LMBJ predicts that TiSnTe4 (space group I-4) has a direction-averaged hole mass mh (harmonic mean) of 0.487 mₑ.
HSE06 gives Mg2In (space group Pmmn) (remark: doubtful: it includes the strain energy of another functional's geometry) an E_f of -0.11 eV per atom.
SCAN predicts that Zr3Cu2AuAl3 (space group P-62m) has a density of electronic states g(E) within roughly 0.2 eV on either side of the Fermi level of 0.333 states/eV per atom.
optB86b-vdW gives delafossite AgInO2 (space group R-3m) (-2.4% uniaxial strain along [1-100]) a strain energy Es of 3.705 meV atom⁻¹ and a longitudinal stress in uniaxial tension (+) or compression (−) of -3.096 GPa.
HISS gives NaICl (space group P1) an average volume per atom of 33.3 Å^3/atom.
HSE06 predicts that Al6N4PAs (space group P3m1) has a density of electronic states g(E) within roughly 0.4 eV on either side of the Fermi level of 0.048 states/eV per atom.
HISS+SOC predicts that MoAuZn (space group P4mm) has a density of electronic states g(E) within roughly 0.2 eV on either side of the Fermi level of 0.484 states/eV per atom.
r²SCAN+rVV10 gives NiTeSe4 (space group P-1) a density of electronic states g(E) within roughly 0.2 eV on either side of the Fermi level of 0.521 states/eV per atom, a Hill shear modulus of 13.12 GPa, a modulus of elasticity (Hill average) of 35.50 GPa and a VRH Poisson's ratio of 0.353.
Experimentally, unstrained CaF2 (Fm-3m) has a band gap of 12.1 eV (bulk). HSE06 gives CaF2 (space group Fm-3m) (-2.25% uniaxial strain along [111]) a calculated energy gap of 9.45 eV.
GAM predicts that TaZrC2 (space group Pmmn) (remark: doubtful: it includes the strain energy of another functional's geometry) has an E_f of -0.17 eV per atom.
PBEsol gives Mg2MoPt3 (space group P4/mmm) (remark: without LO-TO splitting) a top zone-centre optical mode of 301 cm⁻¹.
PET-MAD-S 1.6+D3(BJ) (machine-learned potential) predicts that Ba4Ge3O10 (space group I4/mmm) (-0.75% uniaxial strain parallel to [110]) has a wavenumber of the lowest-lying optical phonon at the Brillouin zone centre (negative if imaginary) of 68.32 cm⁻¹.
r2SCAN predicts that CaLaAuCu (space group F-43m) has a wavenumber of the lowest-lying optical phonon at the Brillouin zone centre (negative if imaginary) of 52.50 cm⁻¹, an electron-phonon coupling constant λ of 0.538 and an electron mean free path at room temperature of 4.619 nm.
PBEsol predicts that GdCuOSe (space group P4/nmm) (+0.75% uniaxial strain along [100]) has a total magnetic moment per atom of 1.75 μB/atom.
PET-OMAD-S+D3(BJ) (machine-learned potential) gives SrBi2O4 (space group C2/m) ((100) biaxial strain, ε∥ = +1.5%, ε⊥ = 0) a wavenumber of the lowest-lying optical phonon at the Brillouin zone centre (negative if imaginary) of 43.03 cm⁻¹.
N12 gives In5N4As (space group I-4m2) an average volume per atom of 17.5 Å^3/atom.
N12 predicts that BaPd2Al (space group Pmmn) has an average volume per atom of 23.1 Å^3/atom.
PBEsol gives YRhPtAu (space group Pmmm) a bulk elastic modulus of 171 GPa.
HSE06 gives Cu2CdSnSe3Te (space group Cm) ((010) plane strained biaxially by -1.5%) a calculated minimum direct band gap of 0.704 eV, a strain energy Es of 4.001 meV atom⁻¹ and a mean in-plane normal stress in the tension-positive convention of -1.573 GPa.
PET-OMat-S (machine-learned potential) predicts that TiIrCuAl6 (space group P4mm) (remark: without LO-TO splitting) has a top zone-centre optical mode of 379 cm⁻¹.
r2SCAN predicts that Al3BNP3 (space group Cm) has an electron band mass of 0.23 mₑ.
r2SCAN predicts that Zn5CdTe5Se (space group Cm) has an electron band mass of 0.13 mₑ.
EAM (force field) predicts that PtAu2 (space group C2/m) (-2.4% uniaxial strain parallel to [100]) has a strain energy Es of 2.329 meV atom⁻¹ and a longitudinal stress in uniaxial tension (+) or compression (−) of -1.875 GPa.
OFR2 predicts that FeRhCoSi (space group F-43m) has an E_f of -0.35 eV per atom.